Calculated properties

We ran rev-vdW-DF2 on RhOCp adsorbed on Rh(100) (remark: a bond is so stretched that an adsorbate may be little more than its pieces) and found that its rhodium–oxygen bond length in the adsorbate is 1.85 Å.